Calculated properties

DFT-HSE06 predicts that orthorhombic O8Pb3SrTi2 (No. 38) has a computed band gap of 2.38 eV. DFT-r2SCAN predicts that trigonal MoN2Zr (No. 157) has a lattice constant a of 5.261 Å, a lattice constant c of 5.858 Å, a density of 7.634 g/cm³, a mean distance to the nearest neighbour of 2.100 Å and a shortest distance between two atoms of 2.014 Å. DFT-PBEsol predicts that orthorhombic Fe2NbP2Zr (No. 31) has a bulk modulus of 243 GPa. rSCAN gives a Cu substitutional on Mg (CuMg) in Al2MgO4 spinel (25% Cu doping) a net spin moment of the cell of 1 μB and a largest spin moment on one atom of 0.709 μB. HISS predicts that an atomically thin sheet of monoclinic AsS2 (No. 5) (thickness of 2 layers) (remark: doubtful: the cells may differ in a second way, such as a distortion that only some of them made, so their differences needn't come from the stated change) has an ionization energy of 6.55 eV. PET-OMat-S+D3(BJ) (machine-learned potential) predicts that neutral interstitial H (H(i)) in monoclinic ordered Cd2Sn0.5Ge0.5O4 (No. 12) (28-atom cell, chemical potentials of the pure elements) has a defect formation energy of 0.04 eV. DFT-HSE06 predicts that NiPdIr4Si4 (C2/m) has an energy of formation of -0.67 eV/atom. GAM predicts that a neutral Zn vacancy in HfRh2Zn (Fm-3m) (32-atom cell, from the pure elements) (remark: doubtful: it includes the strain energy of another functional's geometry) has a defect formation energy of 3.21 eV. HSE03 gives the (110) surface of Cs2WBr6 (Fm-3m) (11.2 Å film) (remark: doubtful: it includes the strain energy of another functional's geometry) a surface energy of 0.02 J/m2. DFT (LDA) gives a tetragonal AgCuHgS4Si(100) slab (No. 82) (thickness t = 5.5 Å) an electron affinity of 4.81 eV. r2SCAN+D3(BJ) gives a monoclinic N6ScZr5(010) slab (No. 12) (thickness t = 4.8 Å) a density of states within about 0.2 eV of the Fermi level of 0.595 states/eV per atom. HSE12 predicts that a neutral Te-on-Sc antisite (TeSc) (next to 3 As and 3 Te) in hexagonal As2Sc3Te (No. 194) (supercell of 48 atoms) has a density of states within about 0.4 eV of the Fermi level of 0.255 states/eV per atom. r2SCAN+rVV10+SOC gives a hexagonal P2RuSc6(10-10) slab (No. 189) (thickness t = 18.5 Å) a work function of 2.99 eV. DFT-HSE06 gives Sn substituting for Ga in CuHg2GaSe4 (I-4) (1 in 5) (remark: doubtful: it includes the strain energy of another functional's geometry) a substitution energy of 1.61 eV. DFT-r2SCAN gives a Ni substitutional on Ge (NiGe) in chalcopyrite As2GeZn (1-in-8 replacement) a lattice constant a of 5.669 Å, a lattice constant c of 11.04 Å, a mean distance from the doped site to its 4 nearest neighbours of 2.282 Å and a change in volume per atom of -1.542 %. PET-OMat-S (machine-learned potential) gives tetragonal Co2Ge2Pd (No. 127) (remark: without LO-TO splitting) a top optical phonon of 298 cm-1. DFT-r2SCAN predicts that a rhombohedral AuPd2V(11-20) slab (No. 160) (thickness t = 8.3 Å) has a work function of 4.52 eV. DFT-PBEsol predicts that a cubic IrSbTe(001) slab (No. 198) (thickness t = 6.4 Å) has an electron affinity of 4.45 eV. DFT (LDA) predicts that the (010) surface of Nb5Co (Cmmm) (13.3 Å film) (remark: doubtful: it includes the strain energy of another functional's geometry) has a surface energy of 2.77 J/m2. DFT-HSE06 gives an Ag substitutional on Ti (AgTi) in tetragonal Al2Co4NbTi (No. 115) (1-in-4 replacement) a density of states within about 0.4 eV of the Fermi level of 0.528 states/eV per atom. DFT-PBEsol predicts that neutral interstitial B (B(i)) in orthorhombic Hf5In3 (No. 65) (32-atom supercell, Hf-rich conditions) has a defect formation energy of -0.46 eV. DFT-PBEsol gives a Mo substitutional on Nb (Mo(Nb)) in orthorhombic NbO5V (No. 31) (12.5% Mo doping) a net spin moment of the cell of 0.982 μB. MS1 gives a tetragonal CaN2Si(110) slab (No. 122) (thickness t = 3.7 Å) an ionization energy of 4.14 eV. evGW0@r2SCAN gives a Cl substitutional on Se (ClSe) (3-fold site) in monoclinic BaCd2Cs2Se4 (No. 12) (1-in-12 replacement) a computed gap between filled and empty levels of 1.152 eV. DFT-PBEsol predicts that a neutral Cu-on-Al antisite (CuAl) (site 1 of 7) in rhombohedral Al7CuPt4 (No. 160) (48-atom cell, chemical potentials of the pure elements) has a defect formation energy of 1.47 eV. DFT-r2SCAN gives tetragonal FLiNa2Te (No. 123) a volume of 18.6 Å³/atom. PBEsol+SOC gives cubic AlV3 (No. 223) a density of states within about 0.4 eV of the Fermi level of 1.518 states/eV per atom. DFT-PBEsol gives an Au substitutional on Cu (AuCu) in tetragonal CuGa2Pd3 (No. 123) (1-in-4 replacement) a substitution energy of 0.21 eV. mBEEF predicts that trigonal AgCuF8Ti (No. 156) has a volume of 13.2 Å³/atom. DFT-PBEsol predicts that hexagonal AlInLa (No. 187) has an elastic constant C13 of 49.20 GPa, an elastic constant C33 of 63.20 GPa, an elastic constant C44 of 59.79 GPa, a Poisson's ratio (Hill average) of 0.225, a longitudinal speed of sound in a polycrystal of 4.419 km/s and a transverse speed of sound in a polycrystal of 2.633 km/s. DFT (LDA) gives a Sb substitutional on Zn (SbZn) (4-fold site) in orthorhombic HfO4Zn2 (No. 74) (1-in-8 replacement) (remark: doubtful: the moment doesn't fit the electron count, so bands are partly filled on this k-mesh) a net spin moment of the cell of 0.846 μB and a largest spin moment on one atom of 0.403 μB. DFT-HSE06 gives the neutral Pd vacancy (VPd) (next to 6 Ag, 4 Pd and 2 Sn) in monoclinic Ag5Pd6Sn (No. 10) (24-atom cell, chemical potentials of the pure elements) (remark: doubtful: it includes the strain energy of another functional's geometry) a defect formation energy of 1.24 eV.